Simulation summary

| Compound | Case | Theory | Remark | Result |
|---|---|---|---|---|
| bare wurtzite ZnO(10-10) | reaction H2O → OH* + H* (dissociative adsorption), in-plane supercell area of 1.34 nm² | r2SCAN+rVV10 | not checked against measurements | reactant adsorption energy (negative if bound) -1.30 eV; energy of reaction from isolated reactants to product -1.32 eV |
| zircon-type ZrSiO₄ | Sb substituting for Si (SbSi) | DD-RSH-CAM | this charge state isn't settled | nearest-neighbour Sb–O distance, charge state +1 1.82 Å; Sb off-site displacement, q = +1 0.00 Å; nearest-neighbour Sb–O distance, charge state -1 1.97 Å; Sb off-site displacement, q = -1 0.50 Å; nearest-neighbour Sb–O distance, charge state -3 1.96 Å; Sb off-site displacement, q = -3 0.56 Å |